formula; symmetry; theory; result
intermetallic YAg2Zn2; No. 139; r2SCAN+D3(BJ)-ATM+SOC; calculated electronic band gap 0.00 eV
Ag5In; R32; HSE03; density of electronic states g(E) within roughly 0.2 eV on either side of the Fermi level 0.258 states/eV per atom